{"formula": "trigonal Rb2ScInO4", "sg": "P-3m1", "xc": "r²SCAN", "electron density-of-states effective mass [m0]": 0.56, "N_C (300 K) [per cm³]": 1e+19, "spacing of the two lowest CBs [eV]": 1.68, "effective hole mass [m0]": 4.2, "hole DOS effective mass [m0]": 11, "effective density of states for holes at T = 300 K [per cm³]": 9.1e+20}
{"formula": "trigonal CsBiCr2O8", "sg": "P-3", "xc": "r²SCAN", "electron density-of-states effective mass [m0]": 7.5, "N_C (300 K) [per cm³]": 5.2e+20, "spacing of the two lowest CBs [eV]": 0.10, "effective hole mass [m0]": 6.5, "hole DOS effective mass [m0]": 5.1, "effective density of states for holes at T = 300 K [per cm³]": 2.9e+20}
{"formula": "tetragonal Na4Li2SnO5", "sg": "I4mm", "xc": "r²SCAN", "electron density-of-states effective mass [m0]": 0.44, "N_C (300 K) [per cm³]": 7.4e+18, "spacing of the two lowest CBs [eV]": 3.63, "effective hole mass [m0]": 3.2, "hole DOS effective mass [m0]": 3.4, "effective density of states for holes at T = 300 K [per cm³]": 1.5e+20}
{"formula": "tetragonal BaMg2Zr2O7", "sg": "I4/mmm", "xc": "r²SCAN", "electron density-of-states effective mass [m0]": 1.0, "N_C (300 K) [per cm³]": 2.6e+19, "spacing of the two lowest CBs [eV]": 0.02, "effective hole mass [m0]": 1.8, "hole DOS effective mass [m0]": 4.2, "effective density of states for holes at T = 300 K [per cm³]": 2.1e+20}